Simulation summary

Within r2SCAN+SOC, a neutral tellurium vacancy ($\mathrm{V_{Te}}$) (site 2 of 2) in Rh$_{2}$Te in P31m, No. 157 (27-atom cell, Rh-rich growth conditions) (remark: doubtful: it includes the strain energy of another functional's geometry) is found to have a defect formation energy of 2.5 eV.
A neutral yttrium-on-copper antisite ($\mathrm{Y_{Cu}}$) in CuF$_{6}$Y in R-3, No. 148 (cell size N$_{atoms}$ = 32) was studied in MGGAC, where its total spin moment m$_{s}$ of the cell equals 6 Bohr magnetons and its largest on-site spin moment equals 1.264 Bohr magnetons.
CaCu2Zn2 in I4/mmm was studied in GGA-PBEsol, where its mean atomic volume equals 17 Å³ per atom.
A neutral Al-on-In antisite (site 2 of 2) in Sc3In2AlN6 in Pmm2 (48-atom cell) was studied in r²SCAN, where its mean outward displacement of first-shell atoms from the defect site equals -0.098 Å and its maximum host-atom displacement equals 0.256 Å.
Within r2SCAN+D3(BJ)-ATM, AsO$_{7}$Sr$_{3}$V$_{2}$ in Cm, No. 8 (dopants far apart) is found to have a total spin moment m$_{s}$ of the cell of 2 Bohr magnetons and a largest on-site spin moment of 0.391 Bohr magnetons.
Within GGA-PBEsol, a calcium-for-barium substitution ($\mathrm{Ca_{Ba}}$) (12-fold site) in Ba$_{2}$InSr in P4mm, No. 99 (1 out of 16) is found to have an electronic DOS in a window of about ±0.4 eV centered on the Fermi energy of 1.175 states/eV per atom.
Within GGA-PBEsol, the (110) surface of Fe3Pt2Pd in P4/mmm (7.6 Å film) is found to have an electronic DOS in a window of about ±0.2 eV centered on the Fermi energy of 1.055 states/eV per atom, a near-E$_{F}$ spin polarization of -57.95 % and a largest on-site spin moment of 3.146 Bohr magnetons.
Within HSE, a molybdenum-for-gadolinium substitution ($\mathrm{Mo_{Gd}}$) in hexagonal Gd$_{2}$O$_{3}$ in P-3m1, No. 164 (1 out of 12) is found to have a calculated electronic gap between occupied and empty levels of 3.415 eV, a total spin moment m$_{s}$ of the cell of 80 Bohr magnetons and a largest on-site spin moment of 6.922 Bohr magnetons.
Within MACE-MPA-0 (machine-learned potential), LaO$_{4}$Sb in I4$_{1}$/a, No. 88 is found to have a bulk modulus B$_{0}$ of 116 GPa.
A cadmium-for-aluminum substitution ($\mathrm{Cd_{Al}}$) in AlCu$_{2}$Se$_{4}$Zn in I-42m, No. 121 (1 out of 4) was studied in DFT-LDA, where its electronic DOS in a window of about ±0.4 eV centered on the Fermi energy equals 0.511 states/eV per atom.
Within mBEEF, Al$_{3}$Ni$_{2}$Y in P6/mmm, No. 191 is found to have an electronic DOS in a window of about ±0.4 eV centered on the Fermi energy of 0.445 states/eV per atom.
A (110)-oriented surface of Cu$_{4}$Pd$_{5}$V in P4/mmm, No. 123 (8.5 Å thin film) was studied in HSE (remark: doubtful: it includes the strain energy of another functional's geometry), where its specific surface energy equals 1.3 J/m^2.
Within GW (G0W0 from HSE06), Ag$_{3}$AsS$_{4}$ in Pmn2$_{1}$, No. 31 is found to have a calculated maximum bandgap in the neighbourhood of the Fermi energy of 1.708 eV and a calculated electronic gap between occupied and empty levels of 1.708 eV.
Within optPBE-vdW, Au3Cu5 in Cmmm is found to have an electronic DOS in a window of about ±0.4 eV centered on the Fermi energy of 0.275 states/eV per atom.
W substituting for Ge in Ti4Co7Ge6 in Im-3m (1 in 12) was studied in r²SCAN, where its electronic DOS in a window of about ±0.4 eV centered on the Fermi energy equals 0.572 states/eV per atom.
A gallium-for-zinc substitution ($\mathrm{Ga_{Zn}}$) (next to 4 Al, 4 Ta and 4 Zn) in Al$_{3}$Ta$_{2}$Zn$_{3}$ in Pmmm, No. 47 (1 out of 12) was studied in r²SCAN, where its electronic DOS in a window of about ±0.4 eV centered on the Fermi energy equals 0.323 states/eV per atom.